Crystal, Space group, Case, Functional, Remark, Result
RuYZn2, I4/mmm, "(100) facet, d_slab = 8.0 Å", OFR2, -, density of states within about 0.2 eV of the Fermi energy 0.668 states/eV per atom
Co2AgAl4, R3m, "(11-20) surface, 7.0 Å film", PBEsol, -, density of states within about 0.2 eV of the Fermi energy 0.753 states/eV per atom; spin polarisation near the Fermi level -34.11 %; maximum local spin moment 1.500 μB
HfN3NbTi, P3m1, -, MS0, -, density of states within about 0.2 eV of the Fermi energy 0.365 states/eV per atom
MoSe8Ti2Zr, C2/m, "2D slab, 1L", HSE06, -, density of states within about 0.2 eV of the Fermi energy 0.176 states/eV per atom; spin polarisation near the Fermi level 70.95 %; maximum local spin moment 1.779 μB
AsHfRh, P-62m, "(10-10) facet, d_slab = 11.4 Å", r2SCAN+D3(BJ)-ATM, -, density of states within about 0.2 eV of the Fermi energy 0.639 states/eV per atom
Ge4MoW, P4/mmm, "(110) facet, d_slab = 9.3 Å", r2SCAN+SOC, -, density of states within about 0.2 eV of the Fermi energy 0.578 states/eV per atom
PtSi2Ti, Pmn2_1, "(010) facet, d_slab = 5.6 Å", r²SCAN, -, density of states within about 0.2 eV of the Fermi energy 0.656 states/eV per atom
Hf3S4Se4V, Pm, "2D slab, 1L", LDA, -, density of states within about 0.2 eV of the Fermi energy 0.465 states/eV per atom; spin polarisation near the Fermi level 89.49 %; maximum local spin moment 1.028 μB
BaMo3Te3, P6_3/m, "(0001) facet, d_slab = 11.4 Å", r2SCAN+D3(BJ), -, density of states within about 0.2 eV of the Fermi energy 0.482 states/eV per atom
TiRh, -, "(001) film, about 8 Å thick, with Ni for the outermost Rh", r²SCAN, -, density of states within about 0.2 eV of the Fermi energy 0.820 states/eV per atom
Ca5Ag, P4/mmm, "(101) surface, 11.0 Å film", GAM, -, density of states within about 0.2 eV of the Fermi energy 1.265 states/eV per atom
Ge2MnZr, P4/nmm, -, PBEsol, -, density of states within about 0.2 eV of the Fermi energy 0.442 states/eV per atom; spin polarisation near the Fermi level 2.48 %; polycrystalline shear modulus in the Voigt-Reuss-Hill approximation 85.44 GPa; E_Hill 211.8 GPa; C11 218.6 GPa; C12 118.2 GPa
HfCoAl, P-62m, "(10-10) surface, 5.9 Å film", PBEsol, doubtful, density of states within about 0.2 eV of the Fermi energy 0.904 states/eV per atom
P4V, C2/c, -, LDA, -, density of states within about 0.2 eV of the Fermi energy 0.476 states/eV per atom
Al2CuGaHf3Rh2, Amm2, -, HSE06, -, density of states within about 0.2 eV of the Fermi energy 0.167 states/eV per atom
Fe2Ga2S5, P-3m1, "2D slab, 1L", rVV10, not the ground state, density of states within about 0.2 eV of the Fermi energy 0.838 states/eV per atom; spin polarisation near the Fermi level -63.01 %; maximum local spin moment 3.209 μB
IrLa6Sn2, P-62m, "(10-10) facet, d_slab = 22.0 Å", vdW-DF-cx, -, density of states within about 0.2 eV of the Fermi energy 1.091 states/eV per atom
InPd, P2_13, "(001) facet, d_slab = 7.8 Å", HSE06, doubtful, density of states within about 0.2 eV of the Fermi energy 0.249 states/eV per atom
HfMoO4, Cmmm, "(100) facet, d_slab = 10.0 Å", PBEsol, -, density of states within about 0.2 eV of the Fermi energy 0.417 states/eV per atom; spin polarisation near the Fermi level 90.66 %; maximum local spin moment 1.327 μB
TiCu2Al, P63/mmc, "(10-10) surface, 7.1 Å film", HSE06, -, density of states within about 0.2 eV of the Fermi energy 0.394 states/eV per atom
Ta6WMo, I4/mmm, "(100) surface, 11.4 Å film", r2SCAN+SOC, doubtful, density of states within about 0.2 eV of the Fermi energy 0.929 states/eV per atom
CuPt3, R-3m, -, PBEsol, -, density of states within about 0.2 eV of the Fermi energy 1.237 states/eV per atom; ⟨v_F⟩ 3.985 10⁵ m/s
Co5Ge3, P6_3/mcm, "(10-11) facet, d_slab = 3.7 Å", HSE06, -, density of states within about 0.2 eV of the Fermi energy 0.213 states/eV per atom; spin polarisation near the Fermi level 47.20 %; maximum local spin moment 2.065 μB
Ti2V4W3, P-3m1, "(10-10) facet, d_slab = 11.3 Å", HSE06, -, density of states within about 0.2 eV of the Fermi energy 0.895 states/eV per atom